Compound & Case & Theory & Remark & C_Q (e²qQ/h) of ¹⁷O [MHz] \\
\hline
amorphous InGaZnO4 & O atom (bonded to 1 In and 2 Ga; 2.78 Å from the defect) at an O vacancy holding one H (charge -1; as H on metal; the missing O was bonded to 3 In and 1 Zn; nearest metals Zn at 1.7 Å, In at 2.0 Å, In at 2.3 Å, In at 2.3 Å and Zn at 3.0 Å) & LAK on r²SCAN geometries & such values missed their lab check; a learned potential made the glass; it may ionize in a larger cell; metals trap two of the electrons, and in HSE06 such forms are almost never as stable as charge +1 & 3.89 \\